Q: What does PBE give for the Zr-doped Cu Σ11(113) grain boundary?
A: The W_sep is 2.91 J/m2, the average segregation energy is -0.568 eV per solute, the embrittling energy is -0.194 eV per solute and the segregation energy E_seg of the most weakly bound solute atom is -0.568 eV.

Task: estimate the PBEsol result for Pt on BO2-ended BaZrO3 at +0% strain, with Ca in its skin, Ru first.
Answer: W_sep 3.16 J/m2

Task: estimate the PBE result for Ni Σ5(310) with Nb.
Answer: W_sep 4.24 J/m2, average segregation energy -1.18 eV per solute, embrittling energy -0.823 eV per solute and segregation energy E_seg of the most weakly bound solute atom -1.18 eV

Task: estimate the PBE result for the NbN–HfO₂–SiO₂ trilayer (HfO₂ thickness 2.5 nm, SiO₂ thickness 0.4 nm, cap-plane Sc count 3, O-plane N count 3).
Answer: W_sep 4.30 J/m2

Q: What does PBEsol give for the La/InP(110) interface with an interlayer of 3 atomic layers of ZnSe?
A: The W_sep is 0.880 J/m2.

Q: What does PBE give for the type-B CoSi₂/Si interface at a doping concentration of 2.5 × 10²⁰ cm⁻³?
A: The W_sep is 2.79 J/m2, the depth at which the Fermi level lies in the slab's own bands is 0.00 eV, the log₁₀(n-type contact resistivity ρc) is -8.90 Ω cm² and the common logarithm of the p-contact specific contact resistance is -8.89 Ω cm².

Q: What does PBE give for the WC–HfO₂–SiO₂ trilayer (HfO₂ thickness 2.3 nm, SiO₂ thickness 0.5 nm, cap-plane Y count 1, O-plane N count 3)?
A: The W_sep is 7.02 J/m2.

Q: What does PBEsol give for the TiN-gated stack (high-k: 1.8 nm HfO₂, IL: 0.5 nm SiO₂) incorporating 3 N (O plane) and 4 W (contact plane)?
A: The W_sep is 7.43 J/m2.

Task: estimate the PBEsol result for TiC on 1.8 nm HfO2 and 0.7 nm SiO2, oxygen plane with 1 C and 2 N, contact plane with 4 Hf, second plane with 2 N.
Answer: W_sep 7.74 J/m2

Q: What does PBE give for the Zr₃Si₅/Si interface with 2/3 ML Ga in plane 1 and a doping concentration of 3 × 10²⁰ cm⁻³?
A: The W_sep is 2.59 J/m2, the depth at which the Fermi level lies in the slab's own bands is 0.00 eV, the log₁₀(n-type contact resistivity ρc) is -9.24 Ω cm² and the common logarithm of the p-contact specific contact resistance is -8.73 Ω cm².

Q: What does PBEsol give for Al on Si(110)?
A: The W_sep is 2.35 J/m2.

Task: estimate the PBE result for the copper Σ5(210) tilt boundary with phosphorus as a segregated impurity.
Answer: W_sep 2.15 J/m2, average segregation energy -0.859 eV per solute and segregation energy E_seg of the most weakly bound solute atom -0.859 eV